* [Hf(C6H4O2)2(OH)(H2O)2]⁻ anion in water, pentagonal bipyramidal, singlet, ligand bound by 4 phenolic O; ligand, in any protonation state: catecholate: B3LYP-D4/C-PCM with 12 explicit outer waters average of the Hf–O(Ar) bond lengths 2.172 Å, mean Hf–O(hydroxo) distance 2.053 Å, average Hf–O_w bond distance 2.274 Å, number of solute–outer water hydrogen bonds with the solute as donor 5, H-bond count with outer waters (solute as acceptor) 8
* aqueous [Hf(C6H5O)(OH)(H2O)6]²⁺, dodecahedral, singlet, ligand bound by 1 phenolic O; ligand, in any protonation state: phenolate: B3LYP-D4/C-PCM with 12 explicit outer waters average of the Hf–O(Ar) bond lengths 2.014 Å, mean Hf–O(hydroxo) distance 2.075 Å, average Hf–O_w bond distance 2.311 Å, number of solute–outer water hydrogen bonds with the solute as donor 11, H-bond count with outer waters (solute as acceptor) 3